{"formula": "tetragonal Mg₂LaSi₂", "sg": "P4/mmm, no. 123", "xc": "DFT-r2SCAN", "resistivity from phonons at 300 K (in the basal plane) [μΩ cm]": 17.32, "resistivity from phonons at 300 K (along c) [μΩ cm]": 35.65, "electron-phonon coupling constant λ": 0.270, "electrons' mean free path at 300 K [nm]": 11.67}
{"formula": "Ga-III", "xc": "DFT-PBEsol", "resistivity from phonons at 300 K (in the basal plane) [μΩ cm]": 7.560, "resistivity from phonons at 300 K (along c) [μΩ cm]": 7.630, "electron-phonon coupling constant λ": 1.244, "electrons' mean free path at 300 K [nm]": 7.388, "expt.": "Ga (Cmce): resistivity = 14.7 μΩ cm, resistivity = 55.5 μΩ cm (single crystal, along c, at standard temperature), electron–phonon coupling constant = 0.4"}